Simulation summary

formula	symmetry	experimental value	functional	magnetization M [Bohr magnetons per atom]
MnAl (manganese aluminum)	Pm-3m	-	GGA-PBE	0.9
NiPdCoFe3	P4mm	-	GGA-PBE	1.9
Co2AgCu2	R-3m	-	vdW-DF	0.6
L11 CoPt	R-3m	CoPt (CuAu type, P4/mmm): saturation moment per atom = 1 μB (0 K, ordered state)	GGA-PBEsol	1.1